Simulation summary

When an O atom (bonded to 1 In and 2 Ga; 2.62 Å from the defect) at interstitial H (charge -1; as H on metal; nearest metals In at 1.9 Å, In at 2.1 Å, Ga at 3.1 Å, Zn at 3.3 Å and Zn at 3.5 Å) in InGaZnO4 in a low-density amorphous state at 5.24 g/cm³ is calculated with r2SCAN (remark: not checked against measurements; a learned potential made the glass; usually not the lowest form at this charge; without the cell's charged background, about 0.2 eV higher per unit of positive charge; with the core hole its sign may differ), the initial-state chemical shift of the O 1s binding energy from its mean in the defect-free film is 0.27 eV and the O 1s BE shift (initial state only, same atom, defective minus pristine) is -0.21 eV.
When the 8-cation-layer α-Al2O3(01-12) slab (corundum, R-3c) in vacuum (indexed on a 4.8 × 4.8 × 13.0 Å cell, with 1 HCl taken up on each face per 24 Å² cell) is calculated with r²SCAN+rVV10 (remark: not checked against measurements), the layer-averaged cation Bader charge (cation layer 1 from the surface, mean of top and bottom) is 2.51 e, the layer-averaged cation Bader charge (cation layer 2 from the surface, mean of top and bottom) is 2.52 e, the layer-averaged cation Bader charge (cation layer 3 from the surface, mean of top and bottom) is 2.52 e and the layer-averaged cation Bader charge (cation layer 4 from the surface, mean of top and bottom) is 2.52 e.
When a single gas-phase pair of neutral K and Mo atoms (lowest electronic state found, spin-unrestricted) is calculated with scalar-relativistic r²SCAN, the ⟨S²⟩ value at R = 2 Å is 8.83, the ⟨S²⟩ value at R = 2.2 Å is 8.89, the ⟨S²⟩ value at R = 2.4 Å is 8.94, the ⟨S²⟩ value at R = 2.6 Å is 8.97, the ⟨S²⟩ value at R = 2.8 Å is 9.00 and the ⟨S²⟩ value at R = 3 Å is 9.04.
We ran harmonic transition-state theory on r²SCAN+rVV10//rev-vdW-DF2 on the reaction AlF* → Al* + F* on Al/Ir-terminated IrAl(110) (remark: the same calculation in rev-vdW-DF2 missed its lab check on barriers) and found that its log10 k_fwd (s⁻¹) at 200 °C is -7.7, its log10 k_fwd (s⁻¹) at 300 °C is -4.2, its log10 k_fwd (s⁻¹) at 400 °C is -1.8, its log10 kb (s⁻¹ per site, unit coverages) at 300 °C is 11.7 and its log10 of the reactive sticking probability at 300 °C is 0.0.